First-principles data

* Mg$_{3}$TiAg$_{4}$ [P4/mmm]: HSE06 ΔE$_{f}$ -0.08 eV per atom
* Ge$_{7}$Si$_{3}$ [R3m], +1.6% biaxial strain in the (11-20) plane: HSEsol calculated band gap E$_{g}$ 0.79 eV
* Cd3Zn2STe4 [Cm], -3.6% biaxial strain in the (010) plane, other dimensions held: PET-MAD-S 1.6 (machine-learned potential) lowest zone-center optical phonon frequency (negative if imaginary) 24.02 cm-1
* Ti$_{2}$Ru$_{3}$P$_{2}$ [R3m]: r²SCAN+SOC calculated band gap E$_{g}$ 0.50 eV